Simulation summary

| Formula | Symmetry | measured | Method | Remark | ΔEf [eV per atom] |
|---|---|---|---|---|---|
| Sc5Lu3Se | P-62m | - | DFT-PBE | - | -0.35 |
| Ni3Co3FePt | P4mm | - | DFT-r2SCAN | doubtful: it includes the strain energy of another functional's geometry | -0.07 |
| NiP2 | Pnnm | NiP2 (C2/c): formation enthalpy = -40 kcal/mol (298 K) | AM05 | doubtful: it includes the strain energy of another functional's geometry | -0.46 |
| NiAgCo2 | P4mm | - | DFT-PBE | - | 0.19 |